Simulation summary

Compound  Symmetry  Case  Functional  Bader charge of Al (ground state) [e]  Change in the Bader charge of Al (from the perfect crystal) [e]
alpha-aluminum oxide  R-3c, #167  N-H pair (N_O–H_i), charge 0, atom: Al with 5 O at 1.85 to 2.02 Å and 1 N at 1.88 Å, 1.9 Å from the defect  r2SCAN  2.50  -0.01